DFT results

1. (11-20)-oriented rhombohedral SrMg2Zn2In2 surface (R-3m), slab thickness = 11.5 Å: r2SCAN+D3(BJ)+SOC (remark: doubtful) mean density of states in a window of roughly ±0.2 eV centred on EF 0.426 states/eV per atom
2. Y3PdZn3Si2 (P-62m), (10-10) surface, 5.9 Å film: r2SCAN+SOC mean density of states in a window of roughly ±0.2 eV centred on EF 0.528 states/eV per atom
3. hexagonal Y3NiGa3Si2 (P-62m): HSEsol mean density of states in a window of roughly ±0.2 eV centred on EF 0.382 states/eV per atom
4. (0 0 1)-oriented orthorhombic LaO3 surface (Cmcm), slab thickness = 10.4 Å: HISS (remark: doubtful: the cell's symmetry or starting geometry may have kept it from a lower structure) mean density of states in a window of roughly ±0.2 eV centred on EF 0.221 states/eV per atom
5. (1 0 0)-oriented tetragonal CoPtNi2 surface (I-4m2), slab thickness = 9.0 Å: HISS (remark: doubtful: the cells may be in different spin or electronic states, so their differences needn't come from the stated change) mean density of states in a window of roughly ±0.2 eV centred on EF 0.264 states/eV per atom, spin polarization ratio near the Fermi energy -19.14 %, maximum spin magnetic moment on a single atom 2.496 μ_B
6. Ca2Rh (Fm-3m), (111) surface, 7.9 Å film: HSEsol mean density of states in a window of roughly ±0.2 eV centred on EF 0.617 states/eV per atom
7. (11-20)-oriented rhombohedral TaCoNiSi3 surface (R3m), slab thickness = 5.8 Å: HSE06 hybrid DFT mean density of states in a window of roughly ±0.2 eV centred on EF 0.254 states/eV per atom
8. HfIn2, (001) thin film, approximately 13 Å thick, with Zn on the outermost In sites: r2SCAN meta-GGA mean density of states in a window of roughly ±0.2 eV centred on EF 0.487 states/eV per atom
9. (1 1 0)-oriented tetragonal Sr2Ca2Mg surface (I4/mmm), slab thickness = 11.7 Å: r2SCAN+SOC mean density of states in a window of roughly ±0.2 eV centred on EF 1.032 states/eV per atom
10. (1 0 0)-oriented tetragonal LaPdAuSn2 surface (P4/nmm), slab thickness = 6.9 Å: HSE12 mean density of states in a window of roughly ±0.2 eV centred on EF 0.479 states/eV per atom
11. RhAuGa3 (C2/m), (110) surface, 13.1 Å film: optB88-vdW mean density of states in a window of roughly ±0.2 eV centred on EF 0.343 states/eV per atom
12. monoclinic HfTaS2Se2 (C2/m), 2D sheet, 1 monolayer: rVV10 mean density of states in a window of roughly ±0.2 eV centred on EF 0.417 states/eV per atom
13. tetragonal TiNb (P4/mmm): DFT (PBEsol) mean density of states in a window of roughly ±0.2 eV centred on EF 1.540 states/eV per atom, avg. Fermi velocity vF 4.139 10⁵ m/s
14. (0 1 0)-oriented orthorhombic CrPdAs surface (Pnma), slab thickness = 5.7 Å: DFT (PBEsol) mean density of states in a window of roughly ±0.2 eV centred on EF 0.555 states/eV per atom, spin polarization ratio near the Fermi energy 32.35 %, maximum spin magnetic moment on a single atom 3.184 μ_B
15. (1 0 0)-oriented tetragonal SrAgGe3 surface (I4mm), slab thickness = 9.1 Å: r2SCAN+D3(BJ) (remark: doubtful) mean density of states in a window of roughly ±0.2 eV centred on EF 0.257 states/eV per atom
16. (0001)-oriented rhombohedral Mg2Sc2Ag3 surface (R-3m), slab thickness = 14.2 Å: HSE06 hybrid DFT mean density of states in a window of roughly ±0.2 eV centred on EF 0.554 states/eV per atom
17. (1 0 0)-oriented monoclinic HfNb5C4 surface (C2/m), slab thickness = 6.6 Å: HSE06 hybrid DFT (remark: doubtful) mean density of states in a window of roughly ±0.2 eV centred on EF 0.611 states/eV per atom
18. (1 1 0)-oriented tetragonal Nb8Ni surface (I4/mmm), slab thickness = 20.3 Å: r2SCAN meta-GGA mean density of states in a window of roughly ±0.2 eV centred on EF 1.060 states/eV per atom
19. monoclinic NbSnS4 (C2/m), 2D sheet, 2-layer slab: r2SCAN meta-GGA mean density of states in a window of roughly ±0.2 eV centred on EF 0.438 states/eV per atom
20. (11-20)-oriented trigonal AgAuPdSn surface (P3m1), slab thickness = 6.2 Å: r2SCAN meta-GGA mean density of states in a window of roughly ±0.2 eV centred on EF 0.353 states/eV per atom
21. (1 0 0)-oriented monoclinic MnNi4Ge surface (C2/m), slab thickness = 3.7 Å: r2SCAN meta-GGA (remark: doubtful) mean density of states in a window of roughly ±0.2 eV centred on EF 0.620 states/eV per atom
22. VO (P4/nmm), (100) surface, 12.6 Å film: r2SCAN+D3(BJ) mean density of states in a window of roughly ±0.2 eV centred on EF 0.439 states/eV per atom
23. Ti2Ga3 (P4/m), (110) surface, 4.4 Å film: DFT (PBEsol) mean density of states in a window of roughly ±0.2 eV centred on EF 1.419 states/eV per atom
24. (0 0 1)-oriented orthorhombic chromium tetraboride surface (Pnnm), slab thickness = 8.5 Å: DFT (PBEsol) mean density of states in a window of roughly ±0.2 eV centred on EF 0.289 states/eV per atom, spin polarization ratio near the Fermi energy -1.19 %, maximum spin magnetic moment on a single atom 0.694 μ_B
25. (1 0 1)-oriented tetragonal Ag2In2Sn surface (P4/mbm), slab thickness = 9.1 Å: DFT (PBEsol) (remark: doubtful) mean density of states in a window of roughly ±0.2 eV centred on EF 0.424 states/eV per atom
26. (11-20)-oriented trigonal MnFePdNi surface (P3m1), slab thickness = 6.4 Å: HSE06 hybrid DFT mean density of states in a window of roughly ±0.2 eV centred on EF 0.242 states/eV per atom, spin polarization ratio near the Fermi energy -14.37 %, maximum spin magnetic moment on a single atom 4.036 μ_B
27. (1 0 0)-oriented orthorhombic CrRu2 surface (Pnma), slab thickness = 5.1 Å: DFT (PBEsol) mean density of states in a window of roughly ±0.2 eV centred on EF 1.213 states/eV per atom
28. monoclinic NbW2S3Te3 (Cm): rVV10 mean density of states in a window of roughly ±0.2 eV centred on EF 0.422 states/eV per atom
29. SrCu2In5 (C2/m), (001) surface, 8.1 Å film: r2SCAN meta-GGA mean density of states in a window of roughly ±0.2 eV centred on EF 0.431 states/eV per atom
30. (11-20)-oriented rhombohedral dibarium nitride surface (R-3m), slab thickness = 5.9 Å: DFT (PBEsol) mean density of states in a window of roughly ±0.2 eV centred on EF 0.630 states/eV per atom
31. VMoAs4 (Cm), (010) surface, 9.8 Å film: DFT (PBEsol) mean density of states in a window of roughly ±0.2 eV centred on EF 0.493 states/eV per atom
32. (0001)-oriented rhombohedral FeRh4Si2 surface (R-3m), slab thickness = 6.6 Å: DFT (PBEsol) mean density of states in a window of roughly ±0.2 eV centred on EF 0.820 states/eV per atom, spin polarization ratio near the Fermi energy -29.22 %, maximum spin magnetic moment on a single atom 3.052 μ_B